Mg3HgTe4 in P-43m
functional: HSE06
calculated lowest direct bandgap: 1.97 eV
calculated density: 4.77 g/cm^3
ΔE vs. competing phases: 8 meV per atom

IrTe6I3 in R-3c
functional: r²SCAN+rVV10
lattice thermal conductivity κa at 300 K from r2SCAN BTE calculations: 0.48 W/(m K)
b-axis κl at T = 300 K obtained by solving the BTE with the r²SCAN functional: 0.48 W/(m K)
lattice contribution to the c-axis thermal conductivity at 300 K from Boltzmann transport theory at the r2SCAN level: 1.95 W/(m K)
κ-weighted median phonon MFP (r2SCAN, BTE, 300 K): 11.2 nm
isotopically pure average lattice thermal conductivity at 300 K (r2SCAN, BTE): 0.97 W/(m K)
4ph scattering rate Γ_4ph normalised by the total rate for heat-carrying modes at 300 K (BTE with r2SCAN force constants): 18.0 %

zincblende GaP in F-43m
functional: r²SCAN, quasi-harmonic to first order
r²SCAN orientation-averaged coefficient of linear thermal expansion at 300 K: 5.2 10⁻⁶/K
r2SCAN average linear TEC in the range 300–1000 K: 6.1 10⁻⁶/K
r2SCAN-calculated mean Grüneisen constant at 300 K: 0.76
(∂P/∂T)_V at 300 K (r2SCAN): 1.36 MPa/K
axial thermal expansivity along a at T = 300 K from r²SCAN: 5.2 10⁻⁶/K
axial thermal expansivity along b at T = 300 K from r²SCAN: 5.2 10⁻⁶/K
experiment: linear thermal expansion coefficient 5.3 10⁻⁶/K (zincblende, 300 K), Grüneisen parameter 0.76 (high-temperature value, thermal expansion), linear thermal expansion coefficient 5.3 10⁻⁶/K (cubic)

AgAlTe2 in I-42d
functional: Boltzmann equation in r²SCAN
off-diagonal share of the lattice thermal conductivity at 300 K from r2SCAN Boltzmann transport: 4.96 %
ratio of κL in the most conductive direction to that in the least conductive at 300 K (Boltzmann transport, r²SCAN): 1.05
lattice thermal conductivity along the least conductive direction at 300 K (BTE, r2SCAN): 1.56 W/(m K)
average phonon broadening relative to mode frequency at 300 K from the BTE with the r2SCAN functional: 2.55 %
average lattice thermal conductivity at 300 K from the Boltzmann transport equation with r2SCAN: 1.62 W/(m K)
r²SCAN κl,avg at T = 300 K and grain size d = 50 nm: 0.8 W/(m K)